Calculated properties

Crystal, Symmetry, Method, Volume [Å^3/atom]
Ca3LaIn4, R-3m, r2SCAN meta-GGA, 29.1
Sr2MgAg, P4/mmm, r2SCAN meta-GGA, 33.1
KSnH, P21/m, r2SCAN+rVV10, 26.9
CoPd2S2, Ibam, r2SCAN meta-GGA, 14.3